Computed values

| formula | space group | case | method | lowest optical-branch frequency at the BZ center (negative for an imaginary mode) [cm^-1] |
|---|---|---|---|---|
| Bi2O3 | #167 | - | r2SCAN | 73.83 |
| BaSrBi2O2Se3 | #8 | - | PBEsol | 49.72 |
| Ti2CuAg3 | #187 | -0.75% isotropic strain within the (11-20) plane | r2SCAN | 35.77 |
| Ag3SbO4 | #218 | - | PBEsol | -32.13 |